DFT results

- trigonal Cd₂STe [P3m1, no. 156], ε_biax = +3% in the (0001) plane: LDA (remark: without LO-TO splitting) highest zone-center phonon 259 cm⁻¹
- monoclinic Ge₁₁Si [Cm, no. 8], ε_biax = +0.5% in the (010) plane: PBEsol energy relative to the unstrained cell 0.524 meV/atom, mean in-plane stress, positive in tension 0.793 GPa
- tetragonal LaAgPbSb [P4/nmm, no. 129], +4.5% biaxial strain in (110), no Poisson relaxation: PBE mean distance to the nearest neighbour 3.172 Å, shortest distance from Ag to its first shell of neighbours 2.971 Å, longest distance from Ag to its first shell of neighbours 3.647 Å
- trigonal Tl₃Al₃P₃SbAs₂ [P31m, no. 157], under 4 GPa pressure: PBEsol volume 24 Å³ per atom
- spinel CdAl2O4 [Fd-3m]: SevenNet-0+D3(BJ) (machine-learned potential) bulk modulus 183 GPa
- trigonal CrMoCN [P3m1, no. 156], +2% biaxial strain in (0001), no Poisson relaxation: PBEsol density of states at the Fermi level 0.747 states/eV per atom, mean Fermi velocity 2.154 10⁵ m/s, spin polarisation near the Fermi level 46.69 %, largest spin moment on one atom 0.840 μB, energy relative to the unstrained cell 11.65 meV/atom, mean in-plane stress, positive in tension 8.169 GPa
- orthorhombic FeGeSi [Cmmm, no. 65], ε_biax = -3% in the (001) plane: PBEsol volume 12 Å³ per atom
- monoclinic SnCd₃Se₂Te₂ [Pm, no. 6]: rVV10 lowest optical phonon at the zone centre (negative if imaginary) 14.49 cm⁻¹
- cubic CdGa₂S₄ [Fd-3m, no. 227], [001] axis strained by +2.4%, remaining dimensions unchanged: r2SCAN mean distance to the nearest neighbour 2.484 Å, shortest distance from S to its first shell of neighbours 2.478 Å, longest distance from S to its first shell of neighbours 2.524 Å
- orthorhombic InAlPSb [Pmm2, no. 25]: GLLB-SC calculated smallest direct gap 0.820 eV
- La2NiAl8 [P4/mmm]: PBE volume 20 Å³ per atom
- tetragonal Sn₂ZrHfO₆ [P4/mmm, no. 123]: PBE lowest optical phonon at the zone centre (negative if imaginary) -172.2 cm⁻¹
- tetragonal Sr₂TiSnO₆ [I4/m, no. 87], [001] axis strained by +1.6%, remaining dimensions unchanged: rigid-ion Morse (force field) (remark: doubtful) energy relative to the unstrained cell 2.544 meV/atom, uniaxial stress, positive in tension 3.872 GPa
- trigonal SrSi₂ [P-3m1, no. 164]: r2SCAN density of states within about 0.2 eV of the Fermi level 0.172 states/eV per atom
- orthorhombic SiZr₂GeO₈ [Pmm2, no. 25]: HSE06@PBE calculated smallest direct gap 3.114 eV
- trigonal PbGa₄Te₇ [P-3m1, no. 164]: PBE+D3(BJ) density of states within about 0.4 eV of the Fermi level 0.416 states/eV per atom